Calculated properties

the gas-phase dissociative electron attachment e⁻ + InH(OMe) → InH⁻ + OCH3; B2GP-PLYP-D3(BJ)//ωB97X-D3(BJ) (remark: not checked against measurements); thermochemical threshold energy at 0 K 1.59 eV
gas-phase dissociative electron attachment e⁻ + GeH3(NEt2) → GeH2(NEt2)⁻ + H; r2SCAN-D4//ωB97X-D3(BJ) (remark: not checked against measurements); thermochemical threshold energy at 0 K 1.74 eV
gas-phase dissociative electron attachment e⁻ + AlMe2(iPr) → AlMe(iPr) + CH3⁻; B2GP-PLYP-D3(BJ)//ωB97X-D3(BJ) (remark: not checked against measurements); thermochemical threshold energy at 0 K 3.48 eV
gas-phase dissociative ionization e⁻ + InMe(OtBu) → In(OtBu)⁺ + CH3 + 2 e⁻; B2GP-PLYP-D3(BJ)//ωB97X-D3(BJ) (remark: not checked against measurements); thermochemical threshold energy at 0 K 8.78 eV
process ReI(g) + e⁻ → Re⁺(g) + I(g) + 2e⁻; PBE0-D3(BJ)//ωB97X-D3(BJ) (remark: not checked against measurements; includes a large, rough spin-orbit shift; a ground state's spin is unsure); thermochemical threshold energy at 0 K 9.81 eV
gas-phase dissociative electron attachment e⁻ + GaMe(NCO) → Ga(NCO)⁻ + CH3; CCSD(T)//ωB97X-D3(BJ) (remark: not checked against measurements); thermochemical threshold energy at 0 K 0.54 eV
gas-phase dissociative electron attachment e⁻ + Mo(allyl)(CO) → Mo(CO)⁻ + allyl; PBE0-D3(BJ)//ωB97X-D3(BJ) (remark: not checked against measurements; a ground state's spin is unsure); thermochemical threshold energy at 0 K 2.12 eV
gas-phase dissociative ionization e⁻ + Mo(PhEt)(CO)3 → Mo(CO)3 + PhEt⁺ + 2 e⁻, PhEt: ethylbenzene; B2GP-PLYP-D3(BJ)//ωB97X-D3(BJ) (remark: not checked against measurements); thermochemical threshold energy at 0 K 11.70 eV
loss of O⁻ from SOF₄ on gas-phase electron attachment to leave neutral SF₄; ωB97M-V//ωB97X-D3(BJ) (remark: not checked against measurements); thermochemical threshold energy at 0 K 2.12 eV
gas-phase dissociative electron attachment e⁻ + AlF3(NHMe2) → AlF2(NHMe2) + F⁻; PBE0-D3(BJ)//ωB97X-D3(BJ) (remark: not checked against measurements); thermochemical threshold energy at 0 K 3.68 eV
loss of Cl⁻ from MoCl₂Br₂ on gas-phase electron attachment to leave neutral MoClBr₂; ωB97M-V//ωB97X-D3(BJ) (remark: not checked against measurements); thermochemical threshold energy at 0 K -0.26 eV
gas-phase ion-pair formation e⁻ + Re(O)Me → ReO⁻ + CH3⁺ + e⁻; PBE0-D3(BJ)//ωB97X-D3(BJ) (remark: not checked against measurements); thermochemical threshold energy at 0 K 11.80 eV
gas-phase ion-pair formation e⁻ + SiH3(OEt) → SiH2(OEt)⁺ + H⁻ + e⁻; PBE0-D3(BJ)//ωB97X-D3(BJ) (remark: not checked against measurements); thermochemical threshold energy at 0 K 10.12 eV
gas-phase EI fragmentation pathway BH(OH)₂ + e⁻ → B(OH)₂ + H⁺ + 2e⁻; r2SCAN-D4//ωB97X-D3(BJ) (remark: not checked against measurements); thermochemical threshold energy at 0 K 17.89 eV
the gas-phase dissociative ionization e⁻ + AlCpCl → AlCp + Cl⁺ + 2 e⁻; ωB97M-V//ωB97X-D3(BJ) (remark: not checked against measurements); thermochemical threshold energy at 0 K 15.64 eV
gas-phase DEA reaction e⁻ + AlBr → Al + Br⁻; CCSD(T)//ωB97X-D3(BJ) (remark: not checked against measurements); thermochemical threshold energy at 0 K 1.20 eV